Calculated properties

When the step in which adsorbed WO₂Cl₂ and adsorbed Si react to give adsorbed WO₂Cl and adsorbed SiCl on W(110) is calculated with rev-vdW-DF2 (remark: this method puts whole depositions too far uphill; a pose with a barely broken bond is lower), the reaction energy (each species adsorbed separately) is 0.03 eV.
When CH₃C(O)₂CHC(CH₃)O* → CH₃C(CH)O* + CH₃C(O)O* on Cu(111) is calculated with RPBE//rev-vdW-DF2 (remark: not checked against measurements), the reaction energy (each species adsorbed separately) is -1.37 eV.
When the reaction MoO2Cl2 → MoOCl2* + O* at a full inhibitor layer of hexafluoroacetylacetone (enol) (bound by Hhfac → C5HO2F6* + ½ H2; 2.6 per nm²) on bare Mo(110) surface (1.54 nm² periodic slab model) is calculated with rev-vdW-DF2//r2SCAN+rVV10 (remark: not checked against measurements; other bonds change too; the inhibitors move aside, over an unknown barrier), the reaction energy (from the separated reactants to the adsorbed products) is -1.67 eV.
We ran rev-vdW-DF2 on the dissociation of adsorbed CH₂CH into adsorbed C₂H₂ and adsorbed H on the Si-terminated (021) surface of C49-TiSi₂ (indexed with a < c < b) (remark: not checked against measurements) and found that its reaction energy (each species adsorbed separately) is 0.15 eV.
We ran rev-vdW-DF2 on the reaction Al(dmap)Cl2* → AlCl2* + dmap* on Al-terminated θ-CuAl2(001) (dmap: 1-dimethylamino-2-propoxide) (remark: this method puts whole depositions too far uphill) and found that its reaction energy (each species adsorbed separately) is 0.29 eV.
We ran RPBE//rev-vdW-DF2 on the reaction CCHC(C)CHO* + O* → CCHC(C)CO* + OH* on Ru(10-11) (remark: not checked against measurements) and found that its reaction energy (each species adsorbed separately) is 0.66 eV.
We ran RPBE//rev-vdW-DF2 on the surface reaction Ti(N(CH₃)₂)(NH₃)(ads) → Ti(NH₃)(ads) + N(CH₃)₂(ads) on TiN(100) with mixed N/Ti termination (remark: this method puts whole depositions too far uphill) and found that its reaction energy (each species adsorbed separately) is 1.11 eV.
We ran RPBE//r2SCAN+rVV10 on the etch step (*Si)(*SiH)SiF2 → the surface without it + SiF2(g) (SiF2 leaving; once the site has reacted with 1 HF) on H-terminated Si(110) (one H per surface Si atom) (lateral cell size: 1.25 nm²) (remark: not checked against measurements) and found that its reaction energy (to the adsorbed products, before desorption) is 0.99 eV.
We ran r2SCAN+rVV10 on the reaction O-H* + MoCl5 → O-MoCl4* + HCl at a full inhibitor layer of acetic acid (bound by AcOH + OH* → C2H3O2* + H2O; 5.6 per nm²), less one molecule per cell, on Cu₂O(100) model of the Cu native oxide, with 5.6 bridging OH sites per nm² (1.43 nm² periodic slab model) (remark: not checked against measurements; the separated products may be too high) and found that its reaction energy (from the separated reactants to the separated products) is -1.14 eV.
When the formation of surface-bound Al(CH₃CH(CH₂)CH₃)Cl and CH₃CH(CH₂)CH₃ species from adsorbed Al(CH₃CH(CH₂)CH₃)2Cl on the (110) face of CoAl terminated by aluminum and cobalt is calculated with r2SCAN+rVV10//rev-vdW-DF2 (remark: this method puts whole depositions too far uphill; the slab's lower magnetic state isn't used), the reaction energy (each species adsorbed separately) is -0.58 eV.
When the reaction SiCl* → Cl* + Si* on Si-terminated HfSi(210) (axes b < c < a) is calculated with rev-vdW-DF2 (remark: not checked against measurements), the reaction energy (each species adsorbed separately) is -0.46 eV.
When the reaction Si2H6* → SiH3SiH2* + H* on Si-terminated Mo3Si(110) is calculated with optB88-vdW//rev-vdW-DF2 (remark: not checked against measurements; an adsorbate has partly split), the reaction energy (each species adsorbed separately) is -0.28 eV.
We ran r2SCAN on r2SCAN+rVV10 geometries on the reaction Si-O + H2O → Si-OH + H-O of one molecule with one Si-O bond in non-crystalline SiOCN with 11 atom % H (represented by Si₄₀O₄₀N₁₈C₁₀H₁₄) (one 1.67 Å bond chosen for a low-energy final state, first coordination shell 3 O + 1 C around the attacked Si and 2 Si around the leaving O, whose bond angle is 172°) (remark: the same calculation in r2SCAN+rVV10 missed its lab check on reaction energies; the glass is a bond-switching model) and found that its reaction energy (from the free gas and the empty glass, negative if favourable) is -0.97 eV.
When the reaction Si-C + H2 → Si-H + H-C of one molecule with one Si-C bond in hydrogenated amorphous silicon-carbon alloy (a-SiC:H) with 42 at.% H (model composition Si₄₀C₄₄H₆₀) (lowest of all such bonds tested) is calculated with PBE0-D3(BJ) on r2SCAN+rVV10 geometries (remark: the same calculation in r2SCAN+rVV10 missed its lab check on reaction energies; the glass is a bond-switching model), the reaction energy (from the free gas and the empty glass, negative if favourable) is -0.91 eV.
We ran r2SCAN+rVV10//rev-vdW-DF2 on the reaction SiBr3I* → SiBr2I* + Br* on Si-terminated TiSi(210) (axes b < c < a) (remark: not checked against measurements) and found that its reaction energy (each species adsorbed separately) is -1.90 eV.
When the reaction Br* + H* → HBr(g) (recombinative desorption) at two neighbouring atoms of a step's edge (Si-Br and Si-H) on 4H-SiC(000-1) with bilayer-height steps and H termination away from the reaction site (2.62 nm² simulation cell) is calculated with ωB97M-V//r2SCAN+rVV10 (remark: not checked against measurements; a structure isn't fully relaxed; its electronic state is in doubt), the reaction energy (to the separated products) is 4.60 eV and the desorption energy of the gaseous product is 0.22 eV.
We ran r2SCAN+rVV10 on the reaction MoCl5 → MoCl4* + Cl* at a full inhibitor layer of aniline (bound by aniline + OH* → C6H6N* + H2O; 3.6 per nm²) on model of the native oxide film on cobalt, wurtzite CoO(0001) with bridging OH at a surface density of 5.7 nm⁻² (1.40 nm² periodic slab model) (remark: not checked against measurements; other bonds change too) and found that its reaction energy (from the separated reactants to the adsorbed products) is -2.87 eV.
We ran rev-vdW-DF2//r2SCAN+rVV10 on the reaction O-H* + O-Zr(NMe2)3* → (O)2Zr(NMe2)2* + HNMe2 (later ligand exchange; following O-H* + Zr(NMe2)4 → O-Zr(NMe2)3* + HNMe2; the grafted Zr is bonded to one O and one OH of the surface) on amorphous InGaZnO4 with 6.9 OH per nm² (1.16 nm² cell) (remark: not checked against measurements; may be largely strain; one patch of a glass that a learned potential made; other bonds change too) and found that its reaction energy (to the separated products) is -0.05 eV, its reaction energy (to the adsorbed products, before desorption) is -0.81 eV and its desorption energy of the gaseous product is 0.77 eV.
When the step Si₃H₈* + I* → SiH₃SiH₂SiH₂* + HI* on the Si-terminated (112) facet of the tetragonal phase of MoSi₂ is calculated with rev-vdW-DF2 (remark: not checked against measurements), the reaction energy (each species adsorbed separately) is 0.62 eV.
We ran r2SCAN+rVV10 on the reaction Si-OH + NH3 → Si-NH2 + H2O of one molecule with one Si-OH bond in a-SiO₂ (1 OH per 6 Si, Si₃₆O₇₅H₆ supercell) (at one 1.61 Å bond selected for a low transition-state energy, attacked Si coordinated by 4 O, leaving O by 1 H and 1 Si, Si–O–H angle 125°) (remark: this method missed its lab check on reaction energies; the glass is a bond-switching model) and found that its reaction energy (from the free gas and the empty glass, with the by-product removed to the gas, negative if favourable) is 0.58 eV.
We ran optB88-vdW//rev-vdW-DF2 on the reaction Ir(chd)* → Ir* + chd* on Ir(111) (chd: 1,3-cyclohexadiene) (remark: this method puts whole depositions too far uphill) and found that its reaction energy (each species adsorbed separately) is 0.56 eV.
We ran rev-vdW-DF2 on the reaction cyclo[CCCHCHCH]* → CCHCHCHC* on Al/Ir-terminated IrAl(110) (remark: not checked against measurements) and found that its reaction energy (each species adsorbed separately) is -0.34 eV.
When the reaction Hf(NEtMe)4 → HfC12H32N4(H)* (in which the surface's O-H bond parts, with what it took from the surface in brackets; Hf(NEtMe)4 = tetrakis(ethylmethylamido)hafnium) on amorphous Al₂O₃ with 7.2×10¹⁴ OH/cm² (2.22 nm² periodic slab model) is calculated with HSE06-D3(BJ)//r2SCAN+rVV10 (remark: not checked against measurements; one patch of a glass that a learned potential made; the slab has a lower form), the reaction energy (from the separated reactants to the adsorbed products) is -2.50 eV.
When the reaction Mo(cht)(CO)3 → Mo(cht)(CO)2* + CO (Mo(cht)(CO)3 = tricarbonyl(cycloheptatriene)molybdenum) at a full inhibitor layer of acetylacetone (enol) (bound by Hacac + NH2* → C5H7O2* + NH3; 3.4 per nm²), less one molecule per cell, on amorphous Si₃N₄ with 4.3 NH₂ and 4.3 NH per 100 Å² of surface (1.16 nm² periodic slab model) is calculated with optB88-vdW//r2SCAN+rVV10 (remark: not checked against measurements; its edge-sharing tetrahedra may be unusually reactive; one patch of a glass that a learned potential made; the separated products may be too high; the slab has a lower form), the reaction energy (from the separated reactants to the separated products) is 1.61 eV.